ZrTi₂Ag (space group P4/mmm, #123) by r2SCAN → bulk modulus 90 GPa
VMo₂Rh₃ (space group Cmmm, #65) by r2SCAN → width of hyperbolic range 0.00 eV, mean interband ε2 from 800 to 2500 nm 39
La₂Ni₂GeP (space group P-6m2, #187) by r2SCAN → states at the Fermi level 0.50 per eV per atom
Ru₂O₅ (space group C2/m, #12) by r2SCAN → electrons per atom (filled shells, Ru 4d) 5.6, band centre from the valence band top (filled shells, Ru 4d) -4.45 eV, electrons per atom (filled shells, O 2p) 4.7, band centre from the valence band top (filled shells, O 2p) -4.16 eV
Tb₂ReC₂ (space group Pnma, #62) by r2SCAN → electrons per atom (filled shells, Tb 5d) 2.0, electrons per atom (filled shells, Re 5d) 5.7, band centre from the Fermi level (filled shells, Re 5d) -3.28 eV, electrons per atom (filled shells, C 2p) 3.2, band centre from the Fermi level (filled shells, C 2p) -3.41 eV
Zr₃Pd₄ (space group R-3, #148) by r2SCAN (remark: metallic, and in good metals electrons carry most of the heat) → bulk over shear modulus 4.93, longitudinal sound speed 4.65 km/s, transverse sound speed 1.86 km/s, mean sound speed 2.10 km/s, Debye temperature 239 K, minimum lattice thermal conductivity 0.68 W/(m K)
La₃PdSn₃Ge₂ (space group P-62m, #189) by r2SCAN → nearest neighbours (Pd–Sn) 2.90 Å, nearest neighbours (Sn–Ge) 3.00 Å, nearest neighbours (La–Pd) 3.10 Å
MgCoMnO4 (space group P2/m) by r²SCAN+U → net magnetic moment 0.0 μB per atom
ZnBeS₂ (space group Pna2₁, #33) by r2SCAN → mean electron effective mass 0.51 electron masses
Rb3Mo2Cl9 (space group P63/mmc) by r²SCAN+U+rVV10 → bulk over shear modulus 2.45, longitudinal sound speed 2.87 km/s, transverse sound speed 1.48 km/s, mean sound speed 1.65 km/s, Debye temperature 164 K, minimum lattice thermal conductivity 0.36 W/(m K)
Na3SrEu2Bi3 (space group Amm2) by r²SCAN+rVV10 → electron density of states mass 0.12 m_e, effective density of conduction states at 300 K 1.1e+18 per cm³, distance to the next conduction band of its spin 0.32 eV, hole mass 22 m_e, hole density of states mass 10 m_e, effective density of valence states at 300 K 8.4e+20 per cm³
CaMgPt2Ge2 (space group P-3m1) by r2SCAN → states at the Fermi level 0.37 per eV per atom
VSiP (space group C2/m, #12) by r2SCAN → interband ε2 (0.5 eV) 5.2, interband ε2 (0.75 eV) 6.9, interband ε2 (1 eV) 13, interband ε2 (1.25 eV) 17, interband ε2 (1.5 eV) 27, interband ε2 (2 eV) 28
Sr₂Y₄Sb₃N₂ (space group I4/mmm, #139), 121Sb nuclear gamma resonance (NGR) spectrum by r²SCAN+rVV10 → mean isomer shift against InSb 1.79 mm/s
CsBiF4 (space group Cmcm) by r2SCAN → field gradient Vzz (Cs) 6.31 ×10²¹ V/m², field gradient's asymmetry (Cs) 0.29, quadrupole coupling size (Cs) 0.524 MHz, highest NQR line (Cs) 0.111 MHz, field gradient Vzz (Bi) 23.0 ×10²¹ V/m², field gradient's asymmetry (Bi) 0.52
K₂AgYBr₆ (space group P2₁/c, #14) by r²SCAN+rVV10 → volume 31 Å³ per atom